DFT results

When O substituting for C (next to 6 Ta) in HfTaAlC (P-3m1) (1 in 8) is calculated with r2SCAN, the a-axis lattice constant is 3.160 Å, the c lattice constant is 14.12 Å, the ⟨dNN⟩ (dopant site, 6-fold coordination) is 2.248 Å and the ΔV_atom/V_atom is -0.310 %.

We ran LDA on a neutral Mo-on-Al antisite in Mo6AlSi (Pm-3) (32-atom cell) and found that its density of states N(E) averaged over approximately EF ± 0.4 eV is 0.584 states/eV per atom.

We ran r2SCAN on a neutral Ga vacancy (7-fold site) in Ru3Ga4 (P-1) (35-atom cell) and found that its density of states N(E) averaged over approximately EF ± 0.4 eV is 0.683 states/eV per atom.

We ran r²SCAN+rVV10 on a 2D sheet of HfZrSe3Te (Pm, No. 6) (3 layers thick) and found that its workfunction is 5.1 eV.

When a (101)-oriented film of NiFe (approx. thickness: 10 Å, orientation: {111} (parent cubic basis), substitution: Al for outermost Fe) is calculated with PBE, the workfunction is 4.6 eV.

When In2AlGaO6 (R3, No. 146) is calculated with PBEsol, the cell volume per atom is 11 A^3/atom.

We ran LDA on a (0001)-oriented surface of D019 MgCd3 (P63/mmc, No. 194) (film 10.0 angstroms in thickness) (remark: doubtful) and found that its density of states N(E) averaged over approximately EF ± 0.2 eV is 0.374 states/eV per atom.

We ran r2SCAN on Si-site Sb (next to 3 Ge, 2 Si and 5 Ti) in Ti4Ge3Si5 (C2, No. 5) (x_Sb = 6.67%) and found that its a-axis lattice constant is 4.913 Å, its b is 8.441 Å, its c lattice constant is 8.650 Å, its ⟨dNN⟩ (dopant site, 10-fold coordination) is 2.796 Å and its ΔV_atom/V_atom is 1.962 %.

When Si-site In in β-silicon nitride (x_In = 16.7%) is calculated with r2SCAN, the c lattice constant is 2.958 Å, the ⟨dNN⟩ (dopant site, 4-fold coordination) is 2.036 Å and the ΔV_atom/V_atom is 8.914 %.

We ran PBE on InCu3O2 (R-3m, No. 166) and found that its cell volume per atom is 16 A^3/atom.

We ran PET-OMAD-S (machine-learned potential) on Ta2NbC3 (Immm, No. 71) (remark: without LO-TO splitting) and found that its maximum zone-center phonon frequency (no LO-TO splitting) is 652 cm⁻¹.

When a (0001)-oriented surface of 4H-germanium (19.7 Å thick hydrogen-passivated film) is calculated with PBEsol, the conduction band minimum below the vacuum level is 4.2 eV.

When TiNb2N3 (P21/m, No. 11) is calculated with PBEsol, the density of states N(E) averaged over approximately EF ± 0.4 eV is 0.371 states/eV per atom.

We ran PBE0 on HfTiO4 (hafnium titanate) (I-4m2, No. 119) and found that its calculated E_gap is 4.5 eV. In experiments on HfTiO4 (orthorhombic, Pbcn), the optical gap is 3.42 eV (film, annealed, indirect allowed transition, XPS Hf:Ti 0.38:0.62, optical absorption).

We ran HSEsol on a sheet of Cr2Br3Cl3 and found that its maximum site-projected spin moment is 2.986 μ_B.

We ran r2SCAN on Sc3BTl (Pm-3m, No. 221) (remark: doubtful: differences from other cells or methods may come from unequal k-meshes, smearings or other settings) and found that its maximum phonon frequency at Γ (simulation cell) is 524.2 cm⁻¹.

We ran r2SCAN on a neutral vacancy on the Sc sublattice in ScCu2N2I (P-6m2, No. 187) (24-atom host supercell) (remark: doubtful: a reported test of magnetic order or of stability may not show what is said of it) and found that its density of states N(E) averaged over approximately EF ± 0.4 eV is 0.521 states/eV per atom.

We ran PBE on the (010) surface of Pd2GeSi (Pmc21) (12.6 Å film) and found that its calculated E_gap is 0.0 eV.

When RbTiPBr2 (P-6m2, No. 187) is calculated with r2SCAN, the density of states N(E) averaged over approximately EF ± 0.4 eV is 0.267 states/eV per atom.

We ran MS2 on a (111)-oriented surface of L12 TaCo3 (Pm-3m, No. 221) (film 10.4 angstroms in thickness) and found that its density of states N(E) averaged over approximately EF ± 0.2 eV is 0.823 states/eV per atom.

When a (0001)-oriented surface of Nb3Te4 (P63/m, No. 176) (film 9.1 angstroms in thickness) is calculated with PBE, the surface energy is 0.8 J m-2.

We ran PBEsol on AlCo3 (Pm-3m, No. 221) and found that its net magnetic moment μ is 1.0 μB per atom.

We ran LAK on a (11-20)-oriented surface of RbAsF6 (rubidium hexafluoroarsenate) (R-3, No. 148) (film 3.8 angstroms in thickness) (remark: doubtful: it includes the strain energy of another functional's geometry) and found that its surface energy is 0.2 J m-2.

We ran PBEsol on a neutral vacancy on the Ga sublattice in GaAlN2 (P3m1, No. 156) (36-atom host supercell) (remark: doubtful: the moment doesn't fit the electron count, so bands are partly filled on this k-mesh) and found that its net spin magnetic moment per cell is 2.119 μ_B and its maximum site-projected spin moment is 0.397 μ_B.